Ag1 Ni4 O5 in C2/m, #12 was studied in r2SCAN, where its formation energy per atom equals -0.91 eV per atom.
Pb1 Pt1 Se3 in R-3, #148 was studied in r2SCAN+rVV10, where its formation energy per atom equals -0.36 eV per atom.